DFT results

* interstitial oxygen near the interface between amorphous Al₂O₃ and the underlying amorphous InGa₃Zn₂O₈, 0.9 Å into the amorphous InGa3Zn2O8 from interface 2, bonded to 1 Al + 1 Ga + 1 O at charge +2, bonded to 1 Ga + 1 In + 1 Zn at charge -2: HISS (remark: one site in one model; a metastable level in HSE06; the glass itself may hold the carrier; includes a wider rearrangement of the stack; the defect moves or rebonds away from this site; not converged with the cell's size; its depth differs with its charge; the same calculation in HSE06 missed its lab check) 0/-1 trap level above the valence band edge of amorphous InGa₃Zn₂O₈ 2.94 eV
* interstitial hydrogen near the interface between amorphous HfO₂ and the underlying amorphous InGa₃Zn₂O₈, depth of 6.0 Å in amorphous HfO₂ from interface 2, 1 O neighbor(s) in charge state +1, 2 Hf neighbor(s) in charge state -1: HSE06 hybrid DFT (remark: one site in one model; one charge is only metastable; not converged with the cell's size; this method missed its lab check) +1/0 trap level above the valence band edge of amorphous InGa₃Zn₂O₈ 5.61 eV, Ec − E(+1/0), amorphous InGa₃Zn₂O₈ -2.75 eV, +1/0 trap level above the valence band edge of amorphous HfO₂ 5.50 eV, Ec − E(+1/0), amorphous HfO₂ 0.05 eV, +1/-1 trap level above the valence band edge of amorphous InGa₃Zn₂O₈ 3.67 eV, Ec − E(+1/-1), amorphous InGa₃Zn₂O₈ -0.81 eV